[RPBE//rev-vdW-DF2] CH3C(CH2)CHC(CH2)CH2* → CH3C(CH)CHC(CH2)CH2* + H* on Ru(10-15) (remark: not checked against measurements): reaction energy (each species adsorbed separately) = 0.20 eV